When the gas-phase dissociation Te(NMe2)2⁻ → Te(NMe2)⁻ + NMe2 is calculated with ωB97M-V//ωB97X-D3(BJ) (remark: not checked against measurements), the dissociation energy at 0 K is 0.51 eV.

When the gas-phase dissociation InMe(tBu)⁻ → InMe + tBu⁻ is calculated with ωB97M-V//ωB97X-D3(BJ) (remark: not checked against measurements), the dissociation energy at 0 K is 2.14 eV.

We ran ωB97M-V//ωB97X-D3(BJ) on CO neutral loss (Ir(C2H4)(CO)⁻ → Ir(C2H4)⁻, gas phase) (remark: not checked against measurements; unsure, as CCSD(T) disagrees; a ground state's spin is unsure; spin-contaminated) and found that its dissociation energy at 0 K is 3.18 eV.

When removal of one neutral sulfur atom from gaseous PtS2⁻ to leave PtS⁻ is calculated with ωB97M-V//ωB97X-D3(BJ) (remark: not checked against measurements; spin-contaminated), the dissociation energy at 0 K is 4.29 eV.

When the gas-phase dissociation TaF5(NH3)⁺ (in loosely held pieces) → TaF5⁺ + NH3 is calculated with ωB97M-V//ωB97X-D3(BJ) (remark: not checked against measurements), the dissociation energy at 0 K is 3.96 eV.

When the gas-phase dissociation MoO2H⁺ (rearranged) → MoO2⁺ + H is calculated with ωB97M-V//ωB97X-D3(BJ) (remark: not checked against measurements; unsure, as CCSD(T) disagrees), the dissociation energy at 0 K is 3.86 eV.

We ran ωB97M-V//ωB97X-D3(BJ) on the gas-phase dissociation MoCp2Br2⁺ → MoCp2Br⁺ + Br (remark: not checked against measurements; a ground state's spin is unsure) and found that its dissociation energy at 0 K is 1.87 eV.

When the gas-phase dissociation GaH2(SiMe3)⁻ → GaH(SiMe3)⁻ + H is calculated with ωB97M-V//ωB97X-D3(BJ) (remark: not checked against measurements), the dissociation energy at 0 K is 2.55 eV.

When removal of one neutral chlorine atom from gaseous SnHCl3⁻ to leave SnHCl2⁻ is calculated with ωB97M-V//ωB97X-D3(BJ) (remark: not checked against measurements), the dissociation energy at 0 K is 2.34 eV.

We ran ωB97M-V//ωB97X-D3(BJ) on the gas-phase dissociation AcOnBu⁺ (rearranged) → CH3CH2CH2CHOC(O)CH3⁺ + H (parent molecule: butyl acetate) (remark: not checked against measurements) and found that its dissociation energy at 0 K is 1.66 eV.

When removal of one neutral hydrogen atom from gaseous RuH2(CO)2⁻ to leave RuH(CO)2⁻ is calculated with ωB97M-V//ωB97X-D3(BJ) (remark: not checked against measurements), the dissociation energy at 0 K is 2.78 eV.

We ran ωB97M-V//ωB97X-D3(BJ) on the gas-phase dissociation VI2⁻ → VI⁻ + I (remark: not checked against measurements; a ground state's spin is unsure) and found that its dissociation energy at 0 K is 3.99 eV.

We ran ωB97M-V//ωB97X-D3(BJ) on the gas-phase dissociation Zn(NHtBu)⁻ → Zn + NHtBu⁻ (remark: not checked against measurements) and found that its dissociation energy at 0 K is 1.30 eV.

We ran ωB97M-V//ωB97X-D3(BJ) on the dissociation of ReO2F2⁻ into ReOF2 and O⁻ in the gas phase (remark: not checked against measurements) and found that its dissociation energy at 0 K is 6.72 eV.

We ran ωB97M-V//ωB97X-D3(BJ) on the gas-phase dissociation LaCl3(NCMe)⁺ → LaCl3⁺ + MeCN (NCMe: acetonitrile) (remark: not checked against measurements) and found that its dissociation energy at 0 K is 1.90 eV.

When the gas-phase dissociation CuCp(N2)⁺ → Cu(N2)⁺ + Cp is calculated with ωB97M-V//ωB97X-D3(BJ) (remark: not checked against measurements; a structure keeps a stray imaginary mode), the dissociation energy at 0 K is 2.48 eV.